compound; case; method; remark; interfacial Zr–O contact density (Zr in the film, O in the electrode) [per nm²]; closest Zr(film)···O(electrode) contact [angstrom]; average Zr–O contact length (Zr in the film, O in the electrode) [angstrom]; interfacial Zr–Ru contact density (Zr in the film, Ru in the electrode) [per nm²]; closest Zr(film)···Ru(electrode) contact [angstrom]; average Zr–Ru contact length (Zr in the film, Ru in the electrode) [angstrom]
ferroelectric o-phase (Pca21) Hf0.5Zr0.5O2 (001) layer between two grounded O-terminated RuO2 (100) contacts; 8 cation planes thick, ordered alloy, rutile RuO2 strained to fit the film, abrupt single-domain model, polarization counted from cubic fluorite, with 1/2 O removed and 1/2 N added for each outermost cation at its top interface, polarized toward the top interface, at the interface that the polarization points away from; r²SCAN+rVV10; "not checked against measurements; an electrode reconstructed; the film became distorted at an interface; the film reconstructed here"; 5.0; 2.12; 2.32; 7.6; 2.92; 3.36